BaMg<sub>3</sub> [No. 47] by PET-OMat-S (machine-learned potential) -> volume per atom 31.6 Å^3/atom
Ti<sub>3</sub>Mo<sub>4</sub> [No. 160] by HSE06 -> theoretical energy gap 0.00 eV
BaAgSn [No. 129] by PBEsol+D3(BJ) (remark: doubtful: it includes the strain energy of another functional's geometry) -> E<sub>f</sub> -0.46 eV/atom
Zr2Pt2Se7Te [P3m1], +0.5% uniaxial strain along [1-100] by LDA -> theoretical energy gap 0.00 eV
CdSnPAs [No. 24], +1% biaxial strain in the (100) plane by HISS -> volume per atom 26.6 Å^3/atom
Y<sub>4</sub>RuCo [No. 97] by PBEsol -> bulk modulus B 76 GPa
Ti<sub>2</sub>Rh<sub>2</sub>CoNi<sub>3</sub> [No. 69] by PBEsol -> alloy formation enthalpy from the P4/mmm parent compounds TiRhCo<sub>2</sub> and TiRhNi<sub>2</sub> 5.04 meV/atom, ν<sub>H</sub> 0.281, speed of sound (longitudinal, polycrystalline) 6.368 km s⁻¹, transverse sound velocity v<sub>t</sub> of the polycrystalline aggregate 3.513 km s⁻¹, Debye temperature (elastic) 507.4 K
LaAuZnGa<sub>2</sub> [No. 119], on the lattice of LaCuZnGa2 by HSE06 (remark: without LO-TO splitting) -> ω<sub>max</sub>(Γ) 255 1/cm
AsSI [No. 156], on the lattice of SbSI by QSGW -> theoretical energy gap 2.26 eV
Hf<sub>2</sub>Ir [No. 140] by rev-vdW-DF2 (remark: doubtful: it includes the strain energy of another functional's geometry) -> E<sub>f</sub> -0.72 eV/atom
GeCu<sub>2</sub>O<sub>4</sub> [No. 70] by HISS -> total magnetic moment per atom 0.00 μB per atom
Sb<sub>2</sub>S [No. 129] by HSE06+D3(BJ) -> lowest zone-center optical phonon frequency (negative if imaginary) -46.78 1/cm